DFT results

DFT-PBEsol gives VBa2O3H (Immm, orthorhombic) (P = 3 GPa) (remark: doubtful: it relaxed to a cell whose proportions differ from the given one's by over 8%) a largest spin moment on one atom of 1.243 μB.